| crystal | method | nearest-neighbor Hf distance at the lowest-energy site [angstrom] | zad − z_top(clean) at the lowest-energy site [angstrom] | magnitude of the adatom's Hirshfeld magnetic moment (spin only) at the lowest-energy site [Bohr magnetons] | energy in the hcp hollow less that in the fcc hollow [eV] |
|---|---|---|---|---|---|
| single nickel atom on the (0001) face of hafnium | GGA-PBEsol | 2.48 | 1.72 | 0.00 | 0.226 |